{"formula": "α-cristobalite SiO2(101) with 4.9 single Si-OH groups per nm²", "case": "reaction O-Cu(dmap)* + N2H4 → O-Cu(NHNH2)* + Hdmap (co-reactant's ligand exchange; following O-H* + Cu(dmap)2 → O-Cu(dmap)* + Hdmap; the grafted Cu is bonded to one O and one OH of the surface; dmap = 1-dimethylamino-2-propoxo), 1.63 nm² cell", "xc": "rev-vdW-DF2//r²SCAN+rVV10", "remark": "not checked against measurements; the reference surface relaxed to a lower form", "energy of adsorption before reaction, with negative values for bound states [eV]": -0.89, "reaction energy from separated reactants to separated products [eV]": 0.67, "E(separated products, best site found) − E(separated reactants) [eV]": 0.34, "energy of reaction from isolated reactants to adsorbed products, before any product desorbs [eV]": -0.32, "desorption energy of the volatile product [eV]": 0.98}